Simulation summary

SCAN gives Ti2Sb in P63/mmc a volume of 17.9 Å³ per atom.

r2SCAN predicts that PtNi5Co4 in Amm2 has a volume of 11.2 Å³ per atom.

PBEsol predicts that Bi2AlSr in P4/mmm has a volume of 28.4 Å³ per atom.

vdW-DF2 predicts that TaMo2WSe8 in P3m1 has a volume of 23.9 Å³ per atom.

MACE-MPA-0 (machine-learned potential) gives NiCoBa2Sb2 in P-6m2 a volume of 29.0 Å³ per atom.

r2SCAN gives CdCaOS in P63mc a volume of 19.7 Å³ per atom.

PBEsol predicts that NiSrSb2O6 in R3 has a volume of 14.0 Å³ per atom.

r2SCAN predicts that Cd2Pb3Te5 in R-3m has a volume of 32.0 Å³ per atom.